Simulation summary

C₁₅H₁₆O₄ [P2₁, #4] / r2SCAN+rVV10 / C–H nearest-neighbor distance 1.08 Å / C–O nearest-neighbor distance 1.21 Å / dNN(C–C) 1.39 Å
AuCa₂In₃ [Pmm2, #25] / r2SCAN / Au–In nearest-neighbor distance 2.76 Å / dNN(In–In) 2.87 Å / Ca–Au nearest-neighbor distance 3.21 Å / Ca–In nearest-neighbor distance 3.22 Å